Task: estimate the DFT (PBEsol) result for La<sub>2</sub>PtCuC (P4/mmm, #123) (with the lattice vectors of La<sub>2</sub>CoCuC).
Answer: density of states within about 0.2 eV of the Fermi level 0.713 states/eV per atom, Drude plasma energy (mean over directions) 4.662 eV, Drude plasma energy (in the basal plane) 4.023 eV, Drude plasma energy (along c) 5.730 eV, resistivity times mean free path, ρλ (mean over directions) 11.16 10⁻¹⁶ Ω m² and resistivity times mean free path, ρλ (in the basal plane) 14.29 10⁻¹⁶ Ω m²